First-principles data

## Ca2Mg15In2 [R-3m, no. 166]
DFT (r2SCAN) results
average atomic basin volume of calcium from Bader analysis: 18.2 Å^3
average atomic basin volume of magnesium from Bader analysis: 15.1 Å^3
average atomic basin volume of indium from Bader analysis: 42.7 Å^3

## InNb4O5F [P4/mmm, no. 123]
DFT (r2SCAN) results
ε2 at 0.5 eV excluding the intraband (Drude) term: 5.1
ε2 at 0.75 eV excluding the intraband (Drude) term: 3.1
ε2 at 1 eV excluding the intraband (Drude) term: 2.7
ε2 at 1.25 eV excluding the intraband (Drude) term: 4.1
ε2 at 1.5 eV excluding the intraband (Drude) term: 7.8
ε2 at 2 eV excluding the intraband (Drude) term: 14

## HoPt2In [P63/mmc]
DFT (r2SCAN) results
EFG Vzz (In): 16.2 ×10²¹ V/m²
EFG asymmetry parameter η at the In site: 0.00
magnitude of the In quadrupole coupling constant: 303 MHz
max. NQR freq. (In): 50.5 MHz

## Cs2CeCu3F12 [R-3m, no. 166]
r2SCAN+U results
average Bader charge of Cs: 0.95 e
average Bader charge of Ce: 2.61 e
average Bader charge of Cu: 1.46 e
average Bader charge of F: -0.74 e